First-principles data

DFT-PBE gives Cu₂CdTiTe₄ (No. 121) (-1% uniaxial strain along [110]) (remark: doubtful: the gap is so narrow that the bands may be inverted) a hole eff. mass (directional harmonic avg.) of 0.894 m_e.

SCAN gives InGa₂AlO₆ (No. 146) (+0.5% uniaxial strain along [1-100]) (remark: doubtful) a hole eff. mass (directional harmonic avg.) of 2.674 m_e.

DFT-r2SCAN predicts that ordered In₀.₇₅Al₀.₂₅N (No. 8) (-1.5% biaxial strain in the (001) plane) has a hole eff. mass (directional harmonic avg.) of 0.299 m_e, an energy relative to the unstrained structure of 5.276 meV atom⁻¹ and an average in-plane stress (tensile positive) of -3.843 GPa.

WC gives BaPbTi2O6 (Amm2) a hole eff. mass (directional harmonic avg.) of 0.620 m_e.

DFT (LDA) predicts that Li₂TeO₃ (No. 9) (-0.5% biaxial strain in the (100) plane) (remark: doubtful) has a hole eff. mass (directional harmonic avg.) of 1.975 m_e.

WC predicts that ScAlO3 (I4/mcm) (at 8 GPa) (remark: doubtful) has a hole eff. mass (directional harmonic avg.) of 1.092 m_e.

PBE+D3(BJ) predicts that ordered W₀.₂₅Mo₀.₇₅S₂ (No. 187) (+2% biaxial strain in the (0001) plane, other dimensions held) has a hole eff. mass (directional harmonic avg.) of 0.658 m_e, an energy relative to the unstrained structure of 11.60 meV atom⁻¹ and an average in-plane stress (tensile positive) of 5.397 GPa.

SCAN gives GaBPAs (No. 160) a hole eff. mass (directional harmonic avg.) of 0.221 m_e.

DFT-PBE predicts that MgGeO₃ (No. 12) (-1.5% biaxial strain in the (001) plane) (remark: doubtful) has a hole eff. mass (directional harmonic avg.) of 4.694 m_e.

DFT-r2SCAN gives Ga₂BiAlO₆ (No. 8) (remark: doubtful) a hole eff. mass (directional harmonic avg.) of 1.482 m_e.

DFT-PBEsol predicts that Cu₂AlInTe₄ (No. 82) has a hole eff. mass (directional harmonic avg.) of 0.150 m_e.

PBE+D3(BJ) predicts that Mo4SSe7 (Cm) (-0.8% uniaxial strain along [010]) has a hole eff. mass (directional harmonic avg.) of 0.923 m_e, an energy relative to the unstrained structure of 0.766 meV atom⁻¹ and a uniaxial stress (tension positive) of -1.486 GPa.

DFT-PBEsol predicts that LaTaO₄ (No. 115) has a hole eff. mass (directional harmonic avg.) of 9.305 m_e.

r2SCAN+D3(BJ) gives In4Ga4S3Se5 (P3m1) a hole eff. mass (directional harmonic avg.) of 0.302 m_e.

DFT (LDA) gives Cd₃SSe₂ (No. 44) a hole eff. mass (directional harmonic avg.) of 0.139 m_e.

DFT-r2SCAN gives InScO₃ (No. 156) (+2.4% biaxial strain in the (11-20) plane, other dimensions held) (remark: doubtful) a hole eff. mass (directional harmonic avg.) of 1.211 m_e and an energy relative to the unstrained structure of 12.32 meV atom⁻¹.